| Crystal | Space group | Method | Remark | Calculated band gap (including any spin-orbit correction) minus the self-trapped hole level depth [eV] |
|---|---|---|---|---|
| orthorhombic AuSO$_4$ | #61 | derived from HSE06+D3, and from the study of self-trapping (r2SCAN+rVV10, with the carrier's self-interaction removed), with any spin-orbit correction | - | 2.52 |
| tetragonal Na$_4$Al$_3$Ge$_3$O$_{14}$N | #81 | derived from HSE06, and from the study of self-trapping (r2SCAN, with the carrier's self-interaction removed), with any spin-orbit correction | - | 1.22 |
| hexagonal Sr$_{10}$As$_6$O$_{26}$ | #174 | derived from HSE06, and from the study of self-trapping (r2SCAN+rVV10, with the carrier's self-interaction removed), with any spin-orbit correction | - | 0.98 |
| orthorhombic ZnOHF | #62 | derived from HSE06, and from the study of self-trapping (r2SCAN+rVV10, with the carrier's self-interaction removed), with any spin-orbit correction | - | 3.22 |
| triclinic Li$_{16}$Zn$_8$Ge$_8$O$_{33}$ | #1 | derived from HSE06, and from the study of self-trapping (r2SCAN, with the carrier's self-interaction removed), with any spin-orbit correction | - | 1.81 |
| rhombohedral Dy$_{15}$AsO$_{24}$ | #146 | derived from HSE06, and from the study of self-trapping (r2SCAN, with the carrier's self-interaction removed), with any spin-orbit correction | 4f levels left out | 2.34 |
| triclinic Hf$_{15}$Ca$_{16}$TeO$_{48}$ | #1 | derived from HSE06, and from the study of self-trapping (r2SCAN, with the carrier's self-interaction removed), with any spin-orbit correction | - | 3.13 |
| GaVO4 | I-4 | derived from HSE06, and from the study of self-trapping (r2SCAN, with the carrier's self-interaction removed), with any spin-orbit correction | - | 3.32 |
| Rb16B8O21 | P1 | derived from HSE06, and from the study of self-trapping (r2SCAN, with the carrier's self-interaction removed), with any spin-orbit correction | - | 2.29 |
| monoclinic K$_4$Ga$_2$O$_7$ | #5 | derived from HSE06, and from the study of self-trapping (r2SCAN, with the carrier's self-interaction removed), with any spin-orbit correction | - | 1.17 |
| rhombohedral Sc$_2$MgO$_4$ | #160 | derived from HSE06, and from the study of self-trapping (r2SCAN, with the carrier's self-interaction removed), with any spin-orbit correction | - | 3.83 |